When Si–F hydrolysis of Si(OH)₂F-F (aqueous, HF-assisted) (3 further explicit waters, etchant at 1 mol/L, associative path) is calculated with LC-ωPBE-D3(BJ)/SMD//B3LYP-D4 (remark: this method missed its lab check), the free energy of the product complex with respect to the isolated reactants at 25 °C is 30.0 kJ mol⁻¹.
We ran HSE06 on r2SCAN geometries on an O atom (bonded to 2 In and 2 Zn; 3.71 Å from the defect) at interstitial H (charge +1; as a hydroxyl; nearest metals Ga at 2.4 Å, Ga at 2.8 Å, Ga at 2.8 Å, Zn at 2.8 Å and Ga at 2.9 Å) in amorphous multicomponent oxide with In, Ga and Zn cations in a mole ratio of 1:2:1 (remark: such values missed their lab check; a learned potential made the glass; includes a lasting rearrangement of the glass) and found that its NQCC C_Q for ¹⁷O is 2.26 MHz.
When a rutile cell of 16 TiO₂ formula units in which 1 In and 1 P occupy Ti sites (lowest arrangement found, stress-free, space group Cm, the ideal rutile cell's axes a ≤ b) is calculated with LDA (remark: the same calculation in r2SCAN+rVV10 missed its lab check; the cell is polar, so this may be a frozen ferroelectric's response; undoped rutile TiO2 comes out much too soft), the soft-mode frequency ωs in the a direction is 60 cm-1, the polar soft-mode frequency ωSM along b is 60 cm-1, the soft-mode frequency ωs in the c direction is 137 cm-1, the fraction of the a-axis ionic permittivity due to the soft mode is 0.40, the relative weight of the soft mode in the phonon part of the permittivity (E ∥ b) is 0.40 and the soft-mode dielectric strength normalised to the sum over all polar phonons (E ∥ c) is 0.16.
When a single Sb atom adsorbed at the B step edge (triangular microfacet) of Ti(0001) is calculated with transition-state theory on r2SCAN+rVV10 with PBEsol's prefactor (remark: this method missed its lab check on barriers; only a scale, as the barrier is under 3 kT), the terrace hopping rate per path at 250 °C is 1.6e+11 s⁻¹ and the terrace hopping rate per path at 400 °C is 2.7e+11 s⁻¹.
When the reaction Cu* + 2 Cl* + PF3(g) → Cu vacancy + CuCl2(PF3)(g) at a top Cu atom (originally bonded to 4 Cl) on CuCl2(001) (1.67 nm² cell) is calculated with rev-vdW-DF2//r2SCAN+rVV10 (remark: not checked against measurements; a lower magnetic state may exist; its electronic state is in doubt), the energy change of the overall reaction per etched atom is 2.26 eV.
When an O atom (of a hydroxyl; neighbours Ga at 1.94 Å (which has 5 O), In at 2.36 Å (6 O); H at 0.968 Å; 0.97 Å from the defect) at interstitial H (charge -1; as a hydroxyl; nearest metals Ga at 2.4 Å, Ga at 2.7 Å, In at 2.8 Å, In at 3.0 Å and Ga at 3.1 Å) in amorphous In-Ga-Zn oxide (In:Ga:Zn = 1:4:1) is calculated with HSE06 on r2SCAN geometries (remark: such values missed their lab check; a learned potential made the glass; metals trap two of the electrons, and in HSE06 such forms are almost never as stable as charge +1; the sign means little, as η is near 1), the NQCC C_Q for ¹⁷O is 7.44 MHz and the EFG asymmetry parameter η is 0.82.
We ran TASK on a Ga vacancy near the interface of pseudomorphic Al0.25Ga0.75N on GaN(0001) (6.2 Å into the GaN from interface 1, the Ga face, (0001), of GaN against Al0.25Ga0.75N, at a site bonded to 4 N) (remark: one site in one model; shallow levels aren't counted; the defect moves or rebonds away from this site; a broken-symmetry spin state) and found that its thermodynamically stable charge state for EF at the GaN valence band maximum is 3 e and its favored charge state under n-type-limit conditions, EF = EC of GaN is -3 e.
When the reaction Ti(CH3)* → Ti* + CH3* on Si/Ti-terminated C54-TiSi2(131) (axes a < b < c) is calculated with harmonic transition-state theory on RPBE//rev-vdW-DF2, the log10 of the forward rate constant in s⁻¹ at 200 °C is 2.9, the log10 of the forward rate constant in s⁻¹ at 300 °C is 4.6, the log10 of the forward rate constant in s⁻¹ at 400 °C is 5.7 and the log10(k_rev/s⁻¹) at 300 °C, per site at unit coverages is 9.8.
We ran PBEsol on the band of the bend of OH bonded to three Al (the highest in wavenumber of 4 such; 2 modes per cell) at the reacting site after the step O-H* + SiMe3(NMe2) → O-SiMe3* + HNMe2 on hydroxylated alpha-Al₂O₃ (1-102) carrying 4.1 × 10¹⁴ terminal and 4.1 × 10¹⁴ bridging OH per cm² (1.2 nm² cell) (remark: not checked against measurements; the product may have lower forms; rough, from few k-points) and found that its total in-plane IR intensity per cell (both components added) is 870 km/mol.
We ran HISS on an H-occupied O vacancy in amorphous Ga-Sn oxide with Ga:Sn = 1:1 (remark: a learned potential made the glass; not checked against measurements; leaves out levels buried in the valence band; some of its traps are shallow in r2SCAN, and may ionise in a larger cell) and found that its σ of the occupied KS defect level over sites, charge -1 is 0.41 eV.
When SiHCl₃ adsorbed on Si-terminated IrSi(011) (axes b < a < c) precovered with 7.6 Si per nm² (1.57 nm² cell) is calculated with RPBE//rev-vdW-DF2 (remark: the same calculation in rev-vdW-DF2 missed its lab check on clean surfaces), the adsorption energy ΔE_ads (exothermic negative) is 0.27 eV and the ΔΔE_ads vs. clean surface (positive = weaker binding) is 0.02 eV.
We ran harmonic transition-state theory on r2SCAN+rVV10//rev-vdW-DF2 on the dissociation of adsorbed CH₃OH into adsorbed CH₂OH and H on CO-precovered Ir(111) (3.9 CO per nm²) (1.03 nm² cell) (remark: the same calculation in rev-vdW-DF2 missed its lab check on clean surfaces' barriers) and found that its log10 of the forward rate constant in s⁻¹ at 200 °C is 4.9, its log10 of the forward rate constant in s⁻¹ at 300 °C is 6.2, its log10 of the forward rate constant in s⁻¹ at 400 °C is 7.2 and its log10(k_rev/s⁻¹) at 300 °C, per site at unit coverages is 4.9.
When one impact of a neutral 25 eV Kr atom on Si(100)-(2×1) surface with all dimers doubly occupied by F (one per dimer atom) (incident along the normal, aimed at a point 0.1 Å from the highest Si atom, on a line that passes 0.59 Å from F 1.5 Å above the top and 0.10 Å from Si at the top, slab at 0 K, at the moment of the greatest force on the projectile) is calculated with PBEsol on r2SCAN geometries (remark: not checked against measurements; one trajectory, not a mean), the system potential energy measured from that of the unperturbed target and the free projectile is 5.35 eV.
We ran CCSD(T)//ωB97X-D3(BJ) on the gas-phase dissociative ionization e⁻ + Zn(SiCl3)Cl → Zn(SiCl3) + Cl⁺ + 2 e⁻ (remark: not checked against measurements) and found that its Eth (thermochemical, 0 K) is 17.45 eV.
We ran DD-r2SCAN on cobalt substituting for titanium in tetragonal strontium titanate (I4/mcm) (net spin 2 μB at charge +1 and 1 μB at charge 0) (remark: the same atoms are lower as another defect; the spin is unsure; depends on the cell's size; may include a distortion of the host itself) and found that its offset ΔQ of the potential energy curve minima for charge states +1 and 0 is 2.03 amu^½ Å and its peak atomic displacement for the +1/0 charge-state pair is 0.15 Å.
We ran r2SCAN-D4/SMD//B3LYP-D4 on acid hydrolysis of the W–O bond in the WO₃ cluster model WO₂(OH)-OWO₂OH by aqueous H₃O⁺ (1 further explicit water, etchant at 1 mol/L, hydrolysis) (remark: this method missed its lab check; the change with temperature is unreliable; rough, as its top isn't a saddle; the metal has fewer neighbors than in many solids, so may react far more easily than its film; the metal may hold too few waters; with so few waters the barrier may be far off; ωB97M-V's barriers on metals are below measured ones; forms with a further bridge, which can be much lower, were left out) and found that its base-10 logarithm of the per-bond Eyring rate in s⁻¹ at 80 °C and an etchant concentration of 1 mol L⁻¹ is 4.5 and its base-10 logarithm of the per-bond Eyring rate in s⁻¹ at 160 °C and an etchant concentration of 1 mol L⁻¹ is 4.4.